DFT results

vdW-DF3-opt2 predicts that Ti2CoAl2 intermetallic (I4mm) has an atomic volume of 14.4 Å³/atom.